According to WC, In3LuO6 (R3) has a calculated smallest direct gap of 1.793 eV.